At the HSE level, the (11-20) surface of trigonal RbTlSnF6 (space group P3m1) (6.2 Å slab) shows a computed band gap of 6.13 eV.
According to r²SCAN, a cobalt substitutional on iron in epsilon-iron monosilicide (25% Co substitution) (remark: doubtful: the moment doesn't fit the electron count, so bands are partly filled on this k-mesh) has a net spin moment of the cell of 3.153 μB and a largest spin moment on one atom of 1.129 μB.
According to SevenNet-0 (machine-learned potential), the (001) surface of monoclinic RuNiGeSi (space group P21/m) (6.5 Å slab) has a surface energy of 1.02 J/m².
At the GGA-PBE level, cubic Na3SbSe4 (space group I-43m) shows a shear modulus (Hill average) of 4.71 GPa, a Young's modulus (Hill average) of 13.05 GPa, an elastic constant C11 of 30.52 GPa, an elastic constant C12 of 13.05 GPa, a highest zone-centre vibration of the computed cell of 240.4 cm⁻¹ and a Poisson's ratio (Hill average) of 0.385.
At the SevenNet-0 (machine-learned potential) level, monoclinic SrMgO4 (space group P21/c) shows an elastic Debye temperature of 347.0 K.
According to GGA-PBEsol, a neutral Pt vacancy in Mn2PtNi5 (space group P4/mmm) (32-atom cell) (remark: doubtful) has a density of states within about 0.4 eV of the Fermi level of 1.056 states/eV per atom and a spin polarisation near the Fermi level of 12.31 %.
According to GGA-PBE, the (110) surface of tetragonal iron antimonate (FeSbO4) (space group I41md) (9.4 Å slab) has an ionization potential of 6.13 eV.
According to r²SCAN, the (100) surface of Pb2SSe (space group P4/nmm) (8.6 Å film) has an ionization potential of 4.69 eV.